Simulation summary

Task: estimate the GGA-PBEsol result for Hf4Co7Ge6 (Im-3m) (at 2.5 GPa) (remark: doubtful: the average over energy may be far from the value at the Fermi level itself, and can even change the other way).
Answer: near-Fermi-level density of states (DOS, window half-width ≈ 0.4 eV) 0.445 states/eV per atom

Q: What does GGA-PBE give for In (Pm-3m) (at 1 GPa)?
A: The near-Fermi-level density of states (DOS, window half-width ≈ 0.4 eV) is 0.549 states/eV per atom.